DFT results

cleavage of the Si(NCO)–Cl bond in gas-phase SiCl(NCO) by PBE0-D3(BJ)//ωB97X-D3(BJ) (remark: not checked against measurements) -> bond dissociation energy at 0 K 4.38 eV
F_O in amorphous In-Ga-Zn-O (In:Ga:Zn = 3:1:1), at an O site originally bonded to Zn at 2.00 Å, Zn at 2.06 Å, In at 2.12 Å, In at 2.21 Å by HISS (remark: a learned potential made the glass; not checked against measurements; one site in one model; in a larger cell the conduction band may take its electrons) -> transition level below conduction band (+1/-1) -0.77 eV
bare Cu(111) surface, H2 adsorbed, 0.88 nm² cell by r2SCAN+rVV10 -> change in the cell's dipole moment on adsorption (positive if its positive end points outward) 0.03 e Å, change in work function on adsorption -0.04 eV, zero-point correction to the adsorption energy 0.02 eV, harmonic entropy of adsorption (250 °C, 1 bar) -46 J/(mol K)
one Mo atom on free-standing monolayer 1T-PtS2 with one S vacancy in the upper face by HSE06+rVV10 on r2SCAN+rVV10 geometries (remark: not checked against measurements; a trap on the path costs more to leave; from below, a trap on the path costs more to leave; assumes that the spin changes freely; leaving the opening costs more) -> barrier to pass through the sheet from where it lands (from above) 2.22 eV, barrier to pass through the sheet from where it lands (from below) 1.69 eV
amorphous multicomponent oxide with In, Ga and Zn cations in a mole ratio of 1:2:1, O atom (neighbours Ga at 1.83 Å (which has 5 O), In at 2.08 Å (5 O), In at 2.35 Å (5 O); 3.04 Å from the defect) at an O vacancy (charge +1; the missing O was bonded to 1 In and 2 Ga; nearest metals In at 1.7 Å, Ga at 2.0 Å, Ga at 2.0 Å, Ga at 3.6 Å and Ga at 3.8 Å) by HSE06 on r2SCAN geometries (remark: a learned potential made the glass; this form is never the stable one in HSE06) -> net s spin on the atom (in its PAW sphere) 0.007 electrons, net p spin on the atom (in its PAW sphere) 0.037 electrons
N2 adsorption on Si(100)-2×1 with a single Cl on each atom of every dimer, coverage 0.85 per nm², intact by r2SCAN+rVV10 -> deformation energy of the surface 0.00 eV, deformation energy of the adsorbate 0.00 eV, interaction energy of the deformed adsorbate and surface -0.09 eV, nonlocal dispersion term of the adsorption energy -0.07 eV, zero-point energy change on adsorption 0.01 eV, highest harmonic wavenumber of the adsorbate 2425 cm-1
amorphous multicomponent oxide with In, Ga and Zn cations in a mole ratio of 10:1:1, O atom (bonded to 4 In; 2.96 Å from the defect) at an O vacancy holding one H (charge -1; as H on metal; the missing O was bonded to 4 In; nearest metals In at 2.2 Å, In at 2.2 Å, In at 2.2 Å, In at 2.3 Å and In at 3.6 Å) by HSE06 on r2SCAN geometries (remark: such values missed their lab check; a learned potential made the glass; it may ionize in a larger cell; metals trap two of the electrons, and in HSE06 such forms are almost never as stable as charge +1) -> quadrupole coupling C_Q of ¹⁷O 2.23 MHz
w-GaN:Sb with Sb at 8.33% of cation sites, stress-free, one quasi-random Ga44Sb4N48 cell by r2SCAN (remark: the same calculation in r2SCAN+rVV10 missed its lab check) -> optical permittivity perpendicular to c 6.10, optical permittivity along c 6.39
gaseous NbCl3⁺, doublet, cation of: niobium trichloride by ωB97X-D3(BJ) -> zero-point energy 0.110 eV
HfCl4 adsorbed on amorphous InGaZnO4 with 6.9 OH per nm², coverage 0.86 per nm², intact by rev-vdW-DF2//r2SCAN+rVV10 (remark: not checked against measurements; one small patch, and a learned potential made the glass; the surface is metastable, as it has a lower form; a bond of the surface opens) -> adsorption energy (negative if bound) -2.57 eV
Os2Al3-type Ru2Al3(110) with random on-lattice roughness from 0.5 ML of self-adatoms, mean of 2 samples, 155 Å² surface cell by PBEsol + Boltzmann transport (remark: the same calculation in r2SCAN missed its lab check on pure metals) -> diffuseness 1 - p of electron scattering (share of drift momentum lost, 0 if specular) 0.817, added resistivity times thickness per surface of a thick film (averaged over current directions) 40.47 μΩ cm nm, added resistivity times thickness per surface of a thick film (current along [1-10]) 26.73 μΩ cm nm, added resistivity times thickness per surface of a thick film (current along [001]) 54.21 μΩ cm nm
reaction Ru(CH2CHCH2)2(cod)(g) + 14 NH3(g) → Ru(s) + 14 HCN(g) + 25 H2(g), cod: 1,5-cyclooctadiene by rev-vdW-DF2 (remark: this method missed its lab check, putting depositions too far uphill) -> electronic reaction energy 30.35 eV, reaction free energy with each gas at 1 bar (200 °C) 8.93 eV, reaction free energy with each gas at 1 bar (300 °C) 5.66 eV, reaction free energy with each gas at 1 bar (400 °C) 2.33 eV
antipolar Pbca phase of Hf0.5Zr0.5O2 with 18.8% Sn substitution on the cation sublattice, stress-free, one quasi-random Hf13Zr13Sn6O64 cell by HSE06 on r2SCAN+rVV10 geometries (remark: not checked against measurements) -> energy relative to the polar Pca21 phase 3.3 meV per formula unit
clean (111) facet of bixbyite-structured In2O3, Cl atom (in ClMoO2; bonded to Mo) of reacted MoO2Cl2 (split into ClMoO2 (on In and O) and Cl (on In)), coverage 0.56 per nm² by r2SCAN+rVV10 (remark: other products may be lower) -> bond length Cl-Mo 2.25 Å, height above the adsorbate-free surface's top heavy atom 3.8 Å
amorphous In-Ga-Zn oxide (In:Ga:Zn = 1:3:2), O atom (bonded to 2 Ga and 1 Zn at 1.87 to 2.04 Å), defect-free, quenched sample 2 by r2SCAN with semicore states (remark: such values missed their lab check; a learned potential made the glass) -> quadrupole coupling C_Q of ¹⁷O 5.45 MHz
second intermediate in the aqueous cleavage of the Si-H bond of Si(OH)2F-H by F⁻, 3 further explicit waters, etchant at 1 mol/L, associative path; at this point: with the bond broken and a new group on the center by ωB97M-V/SMD//B3LYP-D4 -> intrinsic atomic orbital charge on the central Si 2.05 e, intrinsic atomic orbital charge on the leaving H -0.53 e
YMgAg (space group P-62m), r2SCAN structure by HSE06 + Boltzmann transport with a constant relaxation time (remark: the same calculation in r2SCAN missed its lab check on Hall coefficients for a constant mean free path; so anisotropic that a polycrystal's value can lie far from the mean) -> ordinary weak-field Hall coefficient at 295 K (negative if electron-like) (field along a) 3.47 ×10⁻¹⁰ m³/C, ordinary weak-field Hall coefficient at 295 K (negative if electron-like) (field along c) 5.74 ×10⁻¹⁰ m³/C, ordinary weak-field Hall coefficient at 295 K (negative if electron-like) (averaged over directions) 4.23 ×10⁻¹⁰ m³/C
gaseous InH2(OMe), name: dihydrido(methoxo)indium by binary-encounter-Bethe (BEB) theory on Hartree-Fock orbitals with an ωB97M-V threshold (remark: not checked against measurements) -> peak total electron-impact ionization cross section 9.63 Å², electron energy at the peak of the ionization cross section 80 eV
electron-impact fragmentation of CrI3 gas into a rearranged CrI2⁺ cation and the atomic anion I⁻ by B2GP-PLYP-D3(BJ)//ωB97X-D3(BJ) (remark: not checked against measurements; spin-contaminated) -> thermochemical threshold energy at 0 K 7.78 eV
interstitial H near the interface of pseudomorphic Si on Si0.75Ge0.25(001), 1.3 Å into the Si from interface 1, bonded to 2 Si at charge +1, bonded to 1 Si at charge -1, Fermi level at the VBM of Si0.75Ge0.25, against H2 molecules by r2SCAN (remark: one site in one model; not checked against measurements) -> formation energy (charge +1) 1.20 eV, formation energy (charge 0) 1.61 eV, formation energy (charge -1) 1.95 eV
gaseous Mo(allyl)⁻, anion of: (allyl)molybdenum by ωB97M-V//ωB97X-D3(BJ) (remark: a ground state's spin is unsure) -> ground-state spin multiplicity 5
hydroxylated wurtzite ZnO(0001) with a bridging OH density of 5.6 × 10¹⁴ cm⁻², surface Zn atom (bonded to 4 O, and to O of the adsorbate; 1.1 Å below the adsorbate-free surface's top heavy atom) beside intact adsorbed MoO2Cl2, coverage 0.92 per nm² by HSE06 ΔSCF on r2SCAN+rVV10 geometries (remark: its lab check passed, but had no case like this; the slab has an unscreened polarization field; partly dissociated, with a bond stretched by over 18%; the slab's own field lowers the top's lines by roughly 0.2 eV against the substrate's; a bond of the surface opens) -> core-level Zn 2p3/2 binding-energy shift (relative to the substrate's own line) 0.13 eV
gas-phase reaction Al(iPr-amd)(C2H5)2 → Al(CH3CH(CH3)NC(CH2)NCH(CH3)CH3)(C2H5) + C2H6, iPr-amd: N,N'-diisopropylacetamidinate by optB88-vdW//PBE0-D3(BJ) (remark: not checked against measurements) -> reaction enthalpy at 298 K 133.6 kJ/mol
S at the Σ9 (221)[1-10] symmetric tilt grain boundary in fcc Rh, one solute atom per 0.87 nm² by r2SCAN (remark: not checked against measurements; the host has moments that may be an artifact) -> free-surface segregation energy from a substitutional site in bulk Rh (negative if bound) (solute left where the cleavage finds it) -3.39 eV
AlCl3 adsorbed on a bare TiC(100) slab, coverage 0.82 per nm², intact by r2SCAN+rVV10 -> shortest bond from adsorbate Cl to surface Ti 2.65 Å, shortest bond from adsorbate Al to surface C 2.00 Å, largest change in Al-Cl bond length on adsorption 0.103 Å
SiF2(NH3) → SiF2 + NH3 (gas phase) by CCSD(T)//ωB97X-D3(BJ) (remark: not checked against measurements) -> bond dissociation energy at 0 K 0.62 eV
additional C atom in a-Ta36Si14N50, mean over cells, no tunneling by RPBE + harmonic transition-state theory on rescaled r2SCAN geometries and vibrations (remark: not checked against measurements; the glass itself settled at a site, which makes this unsure; mostly host atoms move at a saddle, so the prefactor is poor; for H in metallic glasses such barriers are mostly above the measured ones; a learned potential made the glass; may be off by several orders of magnitude) -> log10 of the diffusivity in m²/s (25 °C) -51.1, log10 of the diffusivity in m²/s (100 °C) -42.2, log10 of the diffusivity in m²/s (400 °C) -26.3
amorphous multicomponent oxide with In, Ga and Zn cations in a mole ratio of 4:2:3, O atom (neighbours Zn at 1.99 Å (which has 4 O), In at 2.06 Å (4 O), In at 2.18 Å (6 O), In at 2.18 Å (6 O); 3.22 Å from the defect) at an O vacancy (charge +1; the missing O was bonded to 3 In and 1 Zn; nearest metals Zn at 2.0 Å, In at 2.1 Å, In at 2.6 Å, In at 3.1 Å and Zn at 3.6 Å) by HSE06 on r2SCAN geometries (remark: a learned potential made the glass; it may ionize in a larger cell; this form is never the stable one in HSE06) -> net s spin on the atom (in its PAW sphere) 0.005 electrons, net p spin on the atom (in its PAW sphere) 0.036 electrons
amorphous In-Zn oxide (In:Zn = 1:2), O atom (bonded to 4 Zn; 3.41 Å from the defect) at interstitial H (charge +1; as a hydroxyl; nearest metals Zn at 2.4 Å, Zn at 2.6 Å, Zn at 2.6 Å, In at 2.7 Å and In at 2.8 Å) by LAK on r2SCAN geometries (remark: such values missed their lab check; a learned potential made the glass) -> quadrupole coupling C_Q of ¹⁷O 2.95 MHz
VN (space group P-6m2, #187), vacancy-assisted Al migration, on V's site, paired with a vacancy of V by r2SCAN (remark: a structure wasn't relaxed in its final electronic state) -> Bader charge of Al (in the lowest state) 2.49 e, magnetic moment of Al (in the lowest state) 0.02 μB, relaxation volume (in the lowest state) -1.2 Å³, shortest Al-N distance (in the lowest state) 2.02 Å, shortest Al-V distance (in the lowest state) 2.62 Å
amorphous multicomponent oxide with In, Ga and Zn cations in a mole ratio of 1:3:6, Zn atom (bonded to 4 O; 3.62 Å from the defect) at an O vacancy holding one H (charge +1; as H on metal; the missing O was bonded to 2 Ga and 1 Zn; nearest metals Ga at 1.8 Å, Zn at 2.3 Å, Ga at 2.3 Å, Zn at 3.1 Å and Ga at 3.1 Å) by LAK on r2SCAN geometries (remark: such values missed their lab check; a learned potential made the glass; the sign means little, as η is near 1) -> quadrupole coupling C_Q of ⁶⁷Zn 18.7 MHz
deposition reaction Mo(CH2CHCH2)4 + 2 H2 → Mo + 6 C2H4 (solid Mo, all other species gaseous) by r2SCAN+rVV10//rev-vdW-DF2 (remark: this method missed its lab check, putting depositions too far uphill) -> electronic reaction energy 0.85 eV, reaction free energy with each gas at 1 bar (200 °C) -2.07 eV, reaction free energy with each gas at 1 bar (300 °C) -2.68 eV, reaction free energy with each gas at 1 bar (400 °C) -3.27 eV